First-principles data

Within RPBE on r2SCAN+rVV10 geometries, Pt/1H-MoSe<sub>2</sub> free-standing monolayer with a four-Se vacancy cluster made of two adjacent empty columns (one Pt atom) (remark: the same calculation in r2SCAN+rVV10 missed its lab check) is found to have a binding energy at the most stable site, relative to the free atom (positive = bound) of 4.34 eV, a penetration transition-state energy vs. free atom of -4.06 eV, a ΔE<sub>min</sub> (ref. adatom on pristine sheet) of -2.30 eV and an energy difference between the penetration transition state and an adatom on the pristine sheet, positive if the transition state is higher of -2.02 eV.

The Al_Mo-C_i pair in molybdenum (Mo) in Im-3m (cell with 108 lattice sites, defect–defect distance 1.90 Å, 4 bridging host atoms, C 5-fold coordinated to Mo) was studied in PBEsol on rescaled r2SCAN geometries (remark: not checked against measurements; the interaction reaches far, so further shells and periodic images may matter), where its E<sub>b</sub> (positive if bound) equals 0.405 eV.

one Re atom on free-standing pristine monolayer GaS was studied in RPBE on r2SCAN+rVV10 geometries (remark: the same calculation in r2SCAN+rVV10 missed its lab check; a second code binds it more weakly), where its binding energy at the most stable site, relative to the free atom (positive = bound) equals 3.34 eV.

Within RPBE on r2SCAN+rVV10 geometries, one Y atom on free-standing monolayer 1H-MoS<sub>2</sub> with O substituting both S atoms of one column (remark: the same calculation in r2SCAN+rVV10 missed its lab check) is found to have a binding energy at the most stable site, relative to the free atom (positive = bound) of 2.81 eV, a penetration transition-state energy vs. free atom of 1.61 eV, a ΔE<sub>min</sub> (ref. adatom on pristine sheet) of -1.02 eV and an energy difference between the penetration transition state and an adatom on the pristine sheet, positive if the transition state is higher of 3.41 eV.

Within r2SCAN+rVV10, one magnesium atom on free-standing graphene with a single carbon vacancy whose 3 rim atoms are replaced by nitrogen (remark: this method missed its lab check) is found to have a binding energy at the most stable site, relative to the free atom (positive = bound) of 3.79 eV, a penetration transition-state energy vs. free atom of -1.73 eV, a ΔE at the most stable site vs. bulk Mg of -1.98 eV, an energy at the through-sheet saddle point with respect to bulk magnesium of 0.09 eV, a ΔE<sub>min</sub> (ref. adatom on pristine sheet) of -3.65 eV and an energy difference between the penetration transition state and an adatom on the pristine sheet, positive if the transition state is higher of -1.59 eV.

Within rev-vdW-DF2 on r2SCAN+rVV10 geometries, an isolated Ni atom on suspended defect-free single-layer 2H-WSe<sub>2</sub>, strained 2% biaxially in tension (remark: the same calculation in r2SCAN+rVV10 missed its lab check) is found to have a binding energy at the most stable site, relative to the free atom (positive = bound) of 3.02 eV and a penetration transition-state energy vs. free atom of -1.98 eV.

Within PBEsol on rescaled r2SCAN geometries, a pair of substitutional titanium atoms on the Al sublattice of copper dialuminide (CuAl<sub>2</sub>) in I4/mcm (θ phase structure, 96-site supercell, 5.04 Å apart, on lattice sites 4.74 Å apart, sharing 1 host neighbour) (remark: not checked against measurements; may not be converged with the k-mesh) is found to have an E<sub>b</sub> (positive if bound) of 0.005 eV.

Within RPBE on r2SCAN+rVV10 geometries, a single Ti atom on unsupported pristine single-layer graphene at 4% equibiaxial tensile strain (remark: the same calculation in r2SCAN+rVV10 missed its lab check) is found to have a binding energy at the most stable site, relative to the free atom (positive = bound) of 1.59 eV and a penetration transition-state energy vs. free atom of 3.93 eV.